Calculated properties

Crystal, Symmetry, System, Method, Remark, Formation energy per atom [eV/atom]
Ga4TeSe2S, "P3m1, trigonal", P3m1 order with 25% unlike pairs, DFT (LDA), doubtful: it includes the strain energy of another functional's geometry, -0.53
InScY2N4, "R-3m, rhombohedral", -, DFT (r2SCAN), doubtful: it includes the strain energy of another functional's geometry, -1.47
Pb2Cu5Mn4Dy, "P4/mbm, tetragonal", -, DFT (PBE), -, 0.14
AlGa4P5, "I-4m2, tetragonal", -, DFT (LDA), -, -0.47